DFT results

| compound | case | functional | remark | result |
|---|---|---|---|---|
| zinc-blende SiC (3C, F-43m) with 3.12% Sb substitution on the C sublattice (1.5×10²¹ dopants/cm³) | periodic array of neutral dopants, at the undoped r2SCAN lattice, no spin-orbit coupling | LAK on r2SCAN geometries | the same calculation in HSE06 missed its lab check | computed shift in band-gap energy when the undoped host is given as many electrons, balanced by a uniform positive background charge -0.051 eV; electron optical mass in the jellium-doped pure host at equal carrier density 0.377 m_e; bare free-carrier plasmon energy of the impurity-free host with the same number of added electrons in jellium 2.35 eV |
| InGaZnO4 in the R3m structure with 11.1% Nb occupancy of the Zn positions (dopant density 1.4×10²¹ cm⁻³) | crystal with Ga and Zn in separate layers, periodic array of neutral dopants, at the undoped r2SCAN lattice, no spin-orbit coupling | LAK on r2SCAN geometries | the same calculation in HSE06 missed its lab check | computed shift in band-gap energy when the undoped host is given as many electrons, balanced by a uniform positive background charge 0.017 eV; shift of the absorption edge to higher energy in the dopant-free host with the same number of extra electrons in jellium 1.343 eV; electron optical mass in the jellium-doped pure host at equal carrier density 0.465 m_e; bare free-carrier plasmon energy of the impurity-free host with the same number of added electrons in jellium 2.01 eV |